[r2SCAN meta-GGA] SmPdP [P6_3/mmc, No. 194], (11-20) facet, film thickness 4.1 Å: work function = 3.79 eV
[r2SCAN meta-GGA] CaNi2SiAs [I4mm, No. 107], (100) facet, film thickness 4.0 Å: work function = 4.04 eV